With DFT-PBEsol, we obtain for Fe2SnBiO6 (R3, #146) (remark: not the ground state) a density of states within about 0.4 eV of the Fermi level of 0.510 states/eV per atom, a spin polarisation near the Fermi level of -93.25 % and a largest spin moment on one atom of 3.652 μB.